DFT results

## Li3FeN2 (space group Ibam), neutral Fe vacancy, Fe-rich
r²SCAN results
remark: ends as Li on Fe's site beside a vacancy of Li
defect formation energy: 2.46 eV

## C14 Laves phase NbFe2 (space group P6_3/mmc, #194), neutral vacancy on the Fe sublattice, site 2a at 0 0 0, Fe-rich
r²SCAN results
defect formation energy: 2.12 eV